First-principles data

Q: What does r2SCAN+rVV10 shifted to the HSE06 gap give for GaRb3Se3 [C2/m, monoclinic]?
A: The refractive index in the long-wavelength limit is 1.99, the high-frequency dielectric constant is 3.96, the refractive index at 589 nm is 2.08, the optical anisotropy Δn in the long-wavelength limit is 0.086, the Δn(589 nm) is 0.105 and the Abbe number Vd is 14.

Task: estimate the r2SCAN+rVV10 shifted to the HSE06 gap result for C6H6O4 [P21/m].
Answer: refractive index in the long-wavelength limit 1.64, high-frequency dielectric constant 2.70, refractive index at 589 nm 1.66, optical anisotropy Δn in the long-wavelength limit 0.246, Δn(589 nm) 0.261 and Abbe number Vd 54

Experiment gives BaCuSi4O10 (P4/ncc) a refractive index of 1.593 (effenbergerite, at 589 nm, along c).
Q: What does r2SCAN shifted to the HSE06 gap give for BaCuSi4O10 (Han blue) [P4/ncc, tetragonal]?
A: The refractive index in the long-wavelength limit is 1.57, the high-frequency dielectric constant is 2.45, the refractive index at 589 nm is 1.58, the optical anisotropy Δn in the long-wavelength limit is 0.019, the Δn(589 nm) is 0.022 and the Abbe number Vd is 73.

Task: estimate the r2SCAN+rVV10 shifted to the HSE06 gap result for Br2GdLaO2 [P4mm, tetragonal].
Answer: refractive index in the long-wavelength limit 2.04, high-frequency dielectric constant 4.16, refractive index at 589 nm 2.08, optical anisotropy Δn in the long-wavelength limit 0.056, Δn(589 nm) 0.059 and Abbe number Vd 37

Task: estimate the r2SCAN shifted to the HSE06 gap + spin-orbit coupling result for CsPbYI6 [P312].
Answer: refractive index in the long-wavelength limit 2.03, high-frequency dielectric constant 4.13, refractive index at 589 nm 2.16, optical anisotropy Δn in the long-wavelength limit 0.050, Δn(589 nm) 0.080 and Abbe number Vd 9.7

Q: What does r2SCAN+rVV10 shifted to the HSE06 gap give for AgInSSe [I212121, orthorhombic]?
A: The refractive index in the long-wavelength limit is 2.61, the high-frequency dielectric constant is 6.82, the refractive index at 589 nm is 2.79, the optical anisotropy Δn in the long-wavelength limit is 0.018, the Δn(589 nm) is 0.142 and the direct-transition absorption onset at α = 1 × 10⁴ cm⁻¹ is 1.33 eV.

Q: What does r2SCAN shifted to the HSE06 gap + spin-orbit coupling give for Br3FPb2 [C2/m, monoclinic]?
A: The refractive index in the long-wavelength limit is 2.21, the high-frequency dielectric constant is 4.86, the refractive index at 589 nm is 2.33, the optical anisotropy Δn in the long-wavelength limit is 0.016, the Δn(589 nm) is 0.019 and the Abbe number Vd is 12.

Q: What does r2SCAN shifted to the HSE06 gap give for Sr11Os4O24 [C2/c]?
A: The refractive index in the long-wavelength limit is 2.43, the high-frequency dielectric constant is 5.93, the refractive index at 589 nm is 2.26, the optical anisotropy Δn in the long-wavelength limit is 0.066, the Δn(589 nm) is 0.277 and the direct-transition absorption onset at α = 1 × 10⁴ cm⁻¹ is 1.35 eV.

Q: What does r2SCAN+rVV10 shifted to the HSE06 gap give for C2H2O4Pb [P212121]?
A: The refractive index in the long-wavelength limit is 1.83, the high-frequency dielectric constant is 3.35, the refractive index at 589 nm is 1.86, the optical anisotropy Δn in the long-wavelength limit is 0.043, the Δn(589 nm) is 0.047 and the Abbe number Vd is 35.

Task: estimate the r2SCAN+rVV10 shifted to the HSE06 gap result for Yb2(C3H2O6)3·6H2O [R32, rhombohedral].
Answer: refractive index in the long-wavelength limit 1.50, high-frequency dielectric constant 2.26, refractive index at 589 nm 1.51, optical anisotropy Δn in the long-wavelength limit 0.038, Δn(589 nm) 0.039 and Abbe number Vd 76

Q: What does r2SCAN shifted to the HSE06 gap give for K2VOF5 [Cm]?
A: The refractive index in the long-wavelength limit is 1.56, the high-frequency dielectric constant is 2.44, the refractive index at 589 nm is 1.59, the optical anisotropy Δn in the long-wavelength limit is 0.158, the Δn(589 nm) is 0.173 and the Abbe number Vd is 33.

Q: What does r2SCAN+rVV10 shifted to the HSE06 gap give for Cl6HgNpSn [P312, trigonal]?
A: The refractive index in the long-wavelength limit is 1.96, the high-frequency dielectric constant is 3.84, the refractive index at 589 nm is 1.85, the optical anisotropy Δn in the long-wavelength limit is 0.055, the Δn(589 nm) is 0.186 and the direct-transition absorption onset at α = 1 × 10⁴ cm⁻¹ is 1.58 eV.

Task: estimate the r2SCAN+U shifted to the HSE06 gap result for FeAsO4 (ferric arsenate) [P-1, triclinic].
Answer: refractive index in the long-wavelength limit 1.83, high-frequency dielectric constant 3.33, refractive index at 589 nm 1.87, optical anisotropy Δn in the long-wavelength limit 0.038, Δn(589 nm) 0.045 and Abbe number Vd 23

Task: estimate the r2SCAN shifted to the HSE06 gap + spin-orbit coupling result for BiIn3S6 [P21/m, monoclinic].
Answer: refractive index in the long-wavelength limit 2.96, high-frequency dielectric constant 8.77, refractive index at 589 nm 3.54, optical anisotropy Δn in the long-wavelength limit 0.168, Δn(589 nm) 0.230 and direct-transition absorption onset at α = 1 × 10⁴ cm⁻¹ 2.07 eV

Task: estimate the r2SCAN shifted to the HSE06 gap result for Sr2TbInS5 [Cmc21].
Answer: refractive index in the long-wavelength limit 2.34, high-frequency dielectric constant 5.48, refractive index at 589 nm 2.47, optical anisotropy Δn in the long-wavelength limit 0.016, Δn(589 nm) 0.024 and Abbe number Vd 13

Task: estimate the r2SCAN+rVV10 shifted to the HSE06 gap result for AgCl6NaZr [P-31c, trigonal].
Answer: refractive index in the long-wavelength limit 1.85, high-frequency dielectric constant 3.41, refractive index at 589 nm 1.89, optical anisotropy Δn in the long-wavelength limit 0.030, Δn(589 nm) 0.037 and Abbe number Vd 24

Task: estimate the r2SCAN+rVV10 shifted to the HSE06 gap result for Pb2CdO2I2 [C2/m].
Answer: refractive index in the long-wavelength limit 2.40, high-frequency dielectric constant 5.74, refractive index at 589 nm 2.53, optical anisotropy Δn in the long-wavelength limit 0.137, Δn(589 nm) 0.175 and Abbe number Vd 13

Q: What does r2SCAN shifted to the HSE06 gap give for BiLaO6Sn [P-31c, trigonal]?
A: The refractive index in the long-wavelength limit is 1.99, the high-frequency dielectric constant is 3.95, the refractive index at 589 nm is 2.04, the optical anisotropy Δn in the long-wavelength limit is 0.053, the Δn(589 nm) is 0.056 and the Abbe number Vd is 24.

Q: What does r2SCAN shifted to the HSE06 gap give for AmB6Ba2O12 [R-3, rhombohedral]?
A: The refractive index in the long-wavelength limit is 1.74, the high-frequency dielectric constant is 3.01, the refractive index at 589 nm is 1.81, the optical anisotropy Δn in the long-wavelength limit is 0.072, the Δn(589 nm) is 0.056 and the direct-transition absorption onset at α = 1 × 10⁴ cm⁻¹ is 2.36 eV.

Task: estimate the r2SCAN shifted to the HSE06 gap result for ordered Rb0.5K1.5ZnSn [Pm, monoclinic].
Answer: refractive index in the long-wavelength limit 3.10, high-frequency dielectric constant 9.62, refractive index at 589 nm 4.41, optical anisotropy Δn in the long-wavelength limit 0.656, Δn(589 nm) 1.520 and direct-transition absorption onset at α = 1 × 10⁴ cm⁻¹ 1.00 eV

Task: estimate the r2SCAN shifted to the HSE06 gap result for F6IrK2Na [I4/m, tetragonal].
Answer: refractive index in the long-wavelength limit 1.51, high-frequency dielectric constant 2.27, refractive index at 589 nm 1.52, optical anisotropy Δn in the long-wavelength limit 0.001, Δn(589 nm) 0.001 and Abbe number Vd 77

Q: What does r2SCAN+rVV10 shifted to the HSE06 gap give for BaRb2SnTe4 [I-42m, tetragonal]?
A: The refractive index in the long-wavelength limit is 2.49, the high-frequency dielectric constant is 6.19, the refractive index at 589 nm is 2.89, the optical anisotropy Δn in the long-wavelength limit is 0.072, the Δn(589 nm) is 0.084 and the direct-transition absorption onset at α = 1 × 10⁴ cm⁻¹ is 2.38 eV.

Task: estimate the r2SCAN+rVV10 shifted to the HSE06 gap result for (H3O)C2O2Cl3·5H2O [P-1, triclinic].
Answer: refractive index in the long-wavelength limit 1.56, high-frequency dielectric constant 2.43, refractive index at 589 nm 1.57, optical anisotropy Δn in the long-wavelength limit 0.075, Δn(589 nm) 0.080 and Abbe number Vd 60

Task: estimate the r2SCAN+rVV10 shifted to the HSE06 gap result for Ba2ClN [R-3m, rhombohedral].
Answer: refractive index in the long-wavelength limit 2.17, high-frequency dielectric constant 4.69, refractive index at 589 nm 2.34, optical anisotropy Δn in the long-wavelength limit 0.023, Δn(589 nm) 0.014 and direct-transition absorption onset at α = 1 × 10⁴ cm⁻¹ 2.32 eV